First-principles data

Q: What does PBE give for W2HfTiO8 in Pmmm (remark: doubtful: the cell and its end members may not have kept one structure)?
A: The excess enthalpy over a mechanical mixture of Pmmm WTiO4 and Pmmm WHfO4 is 4.212 meV/atom.